F occupying an interstitial site under the Si-terminated (10-11) surface of hex-MoSi2, the most weakly bound atom of an adsorbed layer of 5.6 F atoms/nm² (4 per cell), with the others left on the surface, most stable site up to 2.15 Å deep by rev-vdW-DF2 (remark: metastable, as a structure with a displaced host atom lies lower) => Δz of F from the topmost clean-surface atoms (positive outward) -2.11 angstrom, F–Si NN distance 1.76 angstrom, F–Mo NN distance 2.05 angstrom, distance d_F–F to the nearest neighbouring F of the overlayer 4.00 angstrom, net charge on fluorine (Bader partitioning) -0.96 e
adsorbed F atom on PtSi(011) with Si termination, axes b < a < c, 1.3 F atoms/nm², most stable site by rev-vdW-DF2 => Δz of F from the topmost clean-surface atoms (positive outward) 1.49 angstrom, F–Si NN distance 1.62 angstrom, net charge on fluorine (Bader partitioning) -0.84 e